Simulation summary

DFT (LDA) run on Nb2VSi6 (No. 21) finished: average DOS within approximately ±0.4 eV of the Fermi level = 0.371 states/eV per atom
WC run on FePt2Ni5 (No. 123) finished: average DOS within approximately ±0.4 eV of the Fermi level = 1.260 states/eV per atom, spin polarisation near the Fermi level = -39.44 %, largest local magnetic moment (spin contribution) = 2.890 μB
DFT-PBEsol run on Al4Zr2C5 (R-3m), Cd substituting for Al (site 2 of 2), 25% Cd finished: average DOS within approximately ±0.4 eV of the Fermi level = 0.325 states/eV per atom
r2SCAN+SOC run on B19 TiPt finished: average DOS within approximately ±0.4 eV of the Fermi level = 0.869 states/eV per atom